DFT results

tetragonal W$_2$TcAlSi$_5$ (space group P4/nmm) / r2SCAN / computed band gap: 0.00 eV
orthorhombic Rb$_3$ScP$_2$ (space group Ibam) / r2SCAN / effective electron mass m$_n$* in the direction of lowest mass: 0.48 m0 / electron effective mass in the heaviest direction: 0.63 m0 / electron density-of-states effective mass: 0.52 m0 / interband spacing to the next-higher band at the electron band edge: 0.70 eV / closest approach in energy of the next band to the lowest conduction band in the vicinity of the CBM: 0.61 eV / hole effective mass in the lightest direction: 0.54 m0
orthorhombic CsRb$_3$AuSb (space group Cmcm) / r2SCAN / net spin moment: 0.00 μB per atom
tetragonal Rb$_2$SeI$_2$Br$_4$ (space group I4/m) / r2SCAN+rVV10 / total (electronic + ionic) dielectric constant: 9.1
monoclinic Ti$_5$O$_9$(OH)$_2$ (space group C2) / r2SCAN / net spin moment: 0.00 μB per atom
monoclinic Tm$_3$ScTe$_6$ (space group C2/m) / r2SCAN, of the electrons alone, at long wavelengths / RI: 3.063 / double refraction: 0.053
orthorhombic CsCu$_2$Br$_3$ (space group Cmcm) / r2SCAN / density: 4.71 g/cm3 / energy relative to competing phases: 0 meV atom⁻¹ / E$_{coh}$ per atom: 3.02 eV per atom
tetragonal RbNa$_2$ (space group P4/nmm) / vdW-DF3-opt2 / density: 1.39 g/cm3 / energy relative to competing phases: 39 meV atom⁻¹ / N(E$_F$): 0.66 per eV per atom
hexagonal Nb$_3$AsTe$_3$ (space group P6$_3$/m) / r2SCAN+rVV10 / net spin moment: 0.00 μB per atom
tetragonal LiCo$_2$As$_2$ (space group I4/mmm) / r2SCAN / formation energy from the elements: -0.29 eV per atom
γ-indium(II) selenide / r2SCAN / computed E$_P$ at the smallest direct gap: 3.09 eV / computed optical absorption edge minus bandgap: 0.64 eV
LiY2Ga (space group Fm-3m) / PBEsol / net spin moment: 0.00 μB per atom
orthorhombic Ag$_2$CdTeI$_2$ (space group Imm2), carriers: electrons / a calculation of masses (PBEsol's bands fitted to HSE06's, with spin-orbit coupling) / smallest HSE06 direct gap between the first and second conduction bands near the band edge: 2.07 eV / smallest HSE06 direct gap between the first and second conduction bands near the band edge (up to 5 eV): 2.07 eV
orthorhombic CaRhGe$_2$ (space group Cmcm) / isotropic Eliashberg theory in PBEsol / superconducting transition temperature from isotropic Eliashberg theory: 3.9 K
orthorhombic AgScS$_2$ (space group C222$_1$) / r2SCAN+rVV10 / net spin moment: 0.00 μB per atom
orthorhombic ZrRuB$_3$ (space group Cmcm), wavelength: 450, thickness: 10 / PBEsol / chroma in the L*a*b* color space: 0.00 / solar absorption efficiency of a flat surface: 46 % / light transmittance τ$_v$ of a layer of thickness 10 nm under daylight illumination: 21 % / width of the spectral range with hyperbolic behavior: 0.00 eV / difference in reflectivity between polarization directions at a wavelength of 450 nm: 7 points
orthorhombic BaCuSn$_2$ (space group Cmcm) / r2SCAN+rVV10 / net spin moment: 0.00 μB per atom
rhombohedral CaLaOsAl (space group R3m) / r2SCAN / net spin moment: 0.00 μB per atom
trigonal LiZrTeSe (space group P3m1) / HSE06 / formation energy from the elements: -1.29 eV per atom
IrI2F2 (space group Cmmm) / r2SCAN / minimum plasma frequency over polarization directions: 1.82 eV / solar absorption efficiency of a flat surface: 63 % / plasmonic FOM (−Re ε/Im ε) at 633 nm: 0.00 / optical reflectance for 633 nm light: 31 % / light transmittance τ$_v$ of a layer of thickness 10 nm under daylight illumination: 66 %
rhombohedral PbBi$_2$PdSe$_4$ (space group R-3m) / rev-vdW-DF2 / formation energy from the elements: -0.33 eV per atom
Pb4ZnO5 (space group I-4) / r2SCAN / computed band gap: 0.60 eV
cadmium thiogallate (CdGa$_2$S$_4$) / r2SCAN+rVV10 / density: 4.03 g/cm3 / energy relative to competing phases: -30 meV atom⁻¹ / E$_{coh}$ per atom: 3.66 eV per atom [experimental value: density 4.03 g/cm³ (defect chalcopyrite)]
NaAlSi2C3 (space group P63/mmc) / r2SCAN+rVV10 / cell volume per atom: 11.4 Å^3/atom